{"compound": "Cl-transfer step from adsorbed RhCl(CO) to the Rh(111) surface, RhCl(CO)* → Rh(CO)* + Cl*", "method": "rev-vdW-DF2", "remark": "this method puts whole depositions too far uphill", "surface reaction energy ΔE, each adsorbate in its own cell [eV]": 0.31}
{"compound": "clean copper (111) surface", "system": "reaction Si2Cl6 → Si(SiCl3)Cl2* + Cl*, 0.88 nm² supercell", "method": "optB88-vdW//r²SCAN+rVV10", "remark": "not checked against measurements", "reaction energy to the adsorbed products relative to the separated reactants (annealed surface) [eV]": -1.52}
{"compound": "dissociation of adsorbed SiH₂I into adsorbed SiH₂ and an adsorbed I atom on Ni-terminated δ-Ni₂Si(100) (axes b < a < c)", "method": "RPBE//rev-vdW-DF2", "remark": "not checked against measurements; a pose with a barely broken bond is lower", "surface reaction energy ΔE, each adsorbate in its own cell [eV]": -0.16}
{"compound": "H-transfer step from adsorbed CH₃C(O)CHCCHCH to the Ir(111) surface, CH₃C(O)CHCCHCH* → CH₃C(O)CHCCHC* + H*", "method": "r²SCAN+rVV10//rev-vdW-DF2", "remark": "not checked against measurements", "surface reaction energy ΔE, each adsorbate in its own cell [eV]": 0.01}